Computed values

K₂AuBi (Cmcm) by r²SCAN+rVV10 -> elastic modulus c44 16.2 GPa, elastic modulus c55 6.8 GPa, elastic modulus c66 3.6 GPa
ScZn₂Al (Ama2) by r²SCAN -> mean Bader charge on scandium atoms 1.40 e, mean Bader charge on zinc atoms -0.62 e, mean Bader charge on aluminum atoms -0.15 e
Ca3InGa3 (C2/m) by r²SCAN -> mean Bader charge on calcium atoms 1.35 e, mean Bader charge on indium atoms -0.57 e, mean Bader charge on gallium atoms -1.16 e
CsLi₂NbS₄ (I-42m) by HSE06 -> calculated minimum direct band gap 3.06 eV, bandgap calculated with spin–orbit coupling (SOC) 3.00 eV
Hf₂ON₂ (C2) by r²SCAN shifted to the HSE06 gap -> principal refractive index at 589 nm (axis inclined 33° to c) 2.54, refractive index at 589 nm for light polarized along b 2.66, index of refraction at 15° to the a-axis for a wavelength of 589 nm 2.68
C₆H₄O₂NCl (P-1) by r²SCAN+rVV10 -> ⟨V_Bader⟩(C) 8.8 Å³, ⟨V_Bader⟩(H) 4.6 Å³, ⟨V_Bader⟩(O) 16.6 Å³, ⟨V_Bader⟩(N) 15.0 Å³, ⟨V_Bader⟩(Cl) 29.3 Å³
C₁₂H₁₄Cl₂Te (P-1) by r²SCAN+rVV10 -> volume 11 Å³ per atom
ZrRhPt6 (P4/mmm) by r²SCAN -> reflectivity (450 nm) 63 %, reflectivity (550 nm) 64 %, reflectivity (633 nm) 62 %, reflectivity (650 nm) 61 %